DFT results

Crystal & Symmetry & Theory & Remark & Hole effective mass (harmonic mean over directions) [mₑ] \\
\hline
AlLaSiO$_{5}$ & C2/c, #15 & AM05 & doubtful & 3.034 \\